Calculated properties

[rev-vdW-DF2] unfunctionalized AlN(10-10), ordered monolayer of the carboxylic acid C7H5F9O2 (R-COOH → RCOO* + H*, R = 1H,1H,2H,2H-perfluorohexyl, H* on a surface anion) (remark: not checked against measurements; a small difference, which magnifies errors): differential reaction energy per molecule from 2.16 to 2.59 molecules/nm² (negative = favorable) = -4.5 eV, differential reaction energy per molecule from 2.59 to 3.24 molecules/nm² (negative = favorable) = -5.3 eV